Computed values

We ran transition-state theory on HSE06-D3(BJ)//r²SCAN+rVV10 with a CCSD(T) cluster correction on the reaction O-Al(iBu)2* + H2O → O-Al(iBu)(OH)* + isobutane (co-reactant's ligand exchange; following O-H* + Al(iBu)3 → O-Al(iBu)2* + isobutane; the grafted Al is bonded to one O and one OH of the surface) on α-cristobalite SiO2(101) with 4.9 single silanols per nm² (1.63 nm² cell) (remark: r2SCAN+rVV10 missed its lab check on barriers) and found that its log10(r/s⁻¹) per free site from the gas at 1 Torr and 200 °C is 2.2, its log10(r/s⁻¹) per free site from the gas at 1 Torr and 300 °C is 2.1, its log10(r/s⁻¹) per free site from the gas at 1 Torr and 400 °C is 2.0, its log10 surface reaction rate constant (s⁻¹, from the adsorbed state, 100 °C) is 2.2, its log10 surface reaction rate constant (s⁻¹, from the adsorbed state, 200 °C) is 4.3 and its log10 surface reaction rate constant (s⁻¹, from the adsorbed state, 300 °C) is 5.7. We ran transition-state theory on HSE06-D3(BJ)//r²SCAN+rVV10 with a ωB97M-V cluster correction on the etch step (*Si)3Si(CH3) + HCl(g) → (*Si)3SiCl + CH4(g) (HCl replacing CH3) on Si(111):CH3 (one CH3 bound to each first-layer Si) (1.15 nm² surface cell) (remark: r2SCAN+rVV10 missed its lab check on barriers; a lower path may exist) and found that its log10(r/s⁻¹) for barrier crossing per vacant site from the gas at 1 Torr and 25 °C is -32.5, its log10(r/s⁻¹) for barrier crossing per vacant site from the gas at 1 Torr and 250 °C is -16.9, its log10(r/s⁻¹) for barrier crossing per vacant site from the gas at 1 Torr and 600 °C is -8.6 and its log10 of the elementary-step rate constant in s⁻¹ from the adsorbed state at T = 25 °C is -25.4. We ran transition-state theory on HSE06-D3(BJ)//r²SCAN+rVV10 with a ωB97M-V cluster correction on the etch step (*Ge)3Ge(NH2) + H2O(g) → (*Ge)2Ge(NH2)(OH) + *GeH (H2O breaking the Ge-Ge back bond) on Ge(111) with a monolayer of H (one on each outermost Ge atom) (1.25 nm² surface cell) (remark: r2SCAN+rVV10 missed its lab check on barriers) and found that its log10(r/s⁻¹) for barrier crossing per vacant site from the gas at 1 Torr and 25 °C is -30.6, its log10(r/s⁻¹) for barrier crossing per vacant site from the gas at 1 Torr and 250 °C is -16.7, its log10(r/s⁻¹) for barrier crossing per vacant site from the gas at 1 Torr and 600 °C is -9.2, its log10 of the elementary-step rate constant in s⁻¹ from the adsorbed state at T = 25 °C is -26.2, its log10 of the elementary-step rate constant in s⁻¹ from the adsorbed state at T = 250 °C is -10.6 and its log10 of the elementary-step rate constant in s⁻¹ from the adsorbed state at T = 600 °C is -2.2. We ran transition-state theory on HSE06-D3(BJ)//r²SCAN+rVV10 on the reaction N-InMe(NH2)* + NH3 → N-In(NH2)2* + CH4 (co-reactant's ligand exchange; following N-H* + InMe3 → N-InMe2* + CH4 and then N-InMe2* + NH3 → N-InMe(NH2)* + CH4; the grafted In is bonded to one N and two NH2 of the surface) on β-phase Si3N4(0001) at coverages of 6.0 NH2 nm⁻² and 6.0 NH nm⁻² (1.50 nm² supercell) (remark: r2SCAN+rVV10 missed its lab check on barriers) and found that its log10(r/s⁻¹) per free site from the gas at 1 Torr and 100 °C is -13.4, its log10(r/s⁻¹) per free site from the gas at 1 Torr and 200 °C is -10.1, its log10(r/s⁻¹) per free site from the gas at 1 Torr and 300 °C is -7.9, its log10(r/s⁻¹) per free site from the gas at 1 Torr and 400 °C is -6.3, its log10 surface reaction rate constant (s⁻¹, from the adsorbed state, 100 °C) is -7.9 and its log10 surface reaction rate constant (s⁻¹, from the adsorbed state, 200 °C) is -3.6.